When gaseous GaMe(OAc) (name: (acetato)(methyl)gallium) is calculated with CCSD(T)//ωB97X-D3(BJ) (remark: not checked against measurements), the vertical ionization energy is 7.60 eV, the IE_ad is 6.35 eV, the EA_v is 0.95 eV, the AEA is 1.52 eV and the anion VDE is 2.19 eV.